Simulation summary

compound; case; functional; remark; shortest bond length Al-O [Å]; longest bond length Al-O [Å]; bond length Al-Cl (to the adsorbate) [Å]
clean (0001) face of Al2O3 in the alpha phase; "surface Al atom (bonded to 3 O, and to Cl of the adsorbate; 0.5 Å above the adsorbate-free surface's top heavy atom) beside reacted GeCl4 (split into Cl3Ge (on Al and O) and Cl (on Al)), adsorption density 0.73 nm⁻²"; r2SCAN+rVV10; other products may be lower; 1.75; 1.78; 2.14